DFT results

| Crystal | Space group | System | Method | Remark | Result | lab value |
|---|---|---|---|---|---|---|
| orthorhombic aluminum antimonide (AlSb) | No. 59 | -0.8% (100) biaxial strain | PBEsol | - | lowest optical phonon at the zone centre (negative if imaginary) -30.38 cm⁻¹ | - |
| tetragonal TaWC2 | No. 123 | +0.75% (001) biaxial strain | PET-OMAD-S (machine-learned potential) | - | energy relative to the unstrained cell 2.692 meV/atom; mean in-plane stress, positive in tension 5.343 GPa | - |
| rhombohedral CdZnTe2 | No. 160 | - | LDA | - | formation energy -0.36 eV/atom | - |
| orthorhombic HfTiN | No. 65 | -1.5% (001) biaxial strain | PET-MAD-S 1.6 (machine-learned potential) | - | volume 13.5 Å³/atom | - |
| monoclinic nickel(II) tungstate | - | +3% [100] uniaxial strain | PBEsol | not the ground state | magnetic moment 0.33 μB/atom | - |
| wurtzite AlP | P63mc | at 3 GPa | GW (G₀W₀@PBE) | - | calculated smallest direct gap 3.426 eV | AlP (F-43m) at ambient pressure: smallest direct gap 3.6 eV (298 K) |
| protoenstatite (magnesium metasilicate) | - | - | LDA | doubtful | hole mass (harmonic mean over directions) 2.551 m_e | - |
| tetragonal Fe2Co3Ag3 | No. 99 | - | PBEsol | - | magnetic moment 1.28 μB/atom | - |
| SrHfS3 | P3m1 | - | PBE | - | volume 23.8 Å³/atom | - |
| trigonal HfNbTiN3 | No. 156 | - | PBEsol | - | volume 10.4 Å³/atom | - |
| cubic hafnium(IV) nitride (Hf3N4) | No. 227 | - | PBE | - | hole mass (harmonic mean over directions) 0.661 m_e | - |
| Hf3VO8 | Pmm2 | - | SCAN | - | magnetic moment 0.08 μB/atom | - |
| Ag3Cu3N2 | P-4m2 | +1.5% uniaxial strain along [110] | LDA | - | electron effective mass 0.62 m_e | - |
| monoclinic TaSbO5 | No. 12 | - | PBE+U | - | calculated band gap 1.12 eV | - |
| tetragonal cadmium chromate (CdCrO4) | No. 141 | - | MACE-MPA-0 (machine-learned potential) | - | lowest optical phonon at the zone centre (negative if imaginary) 37.81 cm⁻¹ | - |
| K4Ag2AsBi | Amm2 | -1.5% biaxial strain in the (001) plane | HSE06@PBE | - | calculated smallest direct gap 1.876 eV | - |
| rock-salt GaP | Fm-3m | - | GFN1-xTB (tight binding) | - | bulk modulus 80 GPa | GaP (zincblende, F-43m): bulk modulus 90 GPa (300 K) |
| monoclinic Pb3Zr2SnO9 | No. 8 | - | r2SCAN | - | mean distance from the Zr site to its first shell of neighbours 2.098 Å | - |
| MoP | P63/mmc | +3% uniaxial strain along [1-100], other dimensions held | PBE | doubtful | density of states at the Fermi level 0.500 states/eV per atom | - |
| orthorhombic Mg2ZnO3 | No. 71 | under biaxial strain of +4.5% in the (001) plane, other dimensions fixed | PBEsol | without LO-TO splitting | highest zone-center phonon 447 cm-1 | - |
| monoclinic HfPtSe4 | No. 10 | - | rVV10 | without LO-TO splitting | highest zone-center phonon 209 cm-1 | - |
| orthorhombic InGaAl3P5 | No. 44 | under biaxial strain of +2.4% in the (010) plane, other dimensions fixed | PBEsol | - | electron effective mass 0.37 m_e | - |
| orthorhombic Ag3Cu3Sn2 | No. 25 | - | PBE | - | lattice constant a 4.610 Å; lattice constant b 5.885 Å; lattice constant c 5.058 Å; density 9.095 g/cm³; mean distance to the nearest neighbour 2.799 Å | - |
| orthorhombic MgZnSnSe4 | No. 39 | - | PBEsol | - | volume 26.4 Å³/atom | - |